{"formula": "BO adsorbed on the (100) facet of RuAl with Al as the terminating layer", "xc": "rev-vdW-DF2", "nearest surface Ru distance from adsorbate B [Å]": 1.95, "nearest surface Al distance from adsorbate B [Å]": 2.13, "nearest surface Al distance from adsorbate O [Å]": 2.00, "length of the B–O bond in the adsorbed state [Å]": 1.30}
{"formula": "BOC(CF3)(CHC(CF3)(O)) adsorbed on Ru(0001)", "xc": "rev-vdW-DF2", "nearest surface Ru distance from adsorbate B [Å]": 2.08, "nearest surface Ru distance from adsorbate C [Å]": 2.14, "nearest surface Ru distance from adsorbate O [Å]": 2.20, "length of the B–O bond in the adsorbed state [Å]": 1.38, "r_max(O–C), adsorbate-internal bonds [Å]": 1.45, "longest C–C bond in the adsorbed species [Å]": 1.53}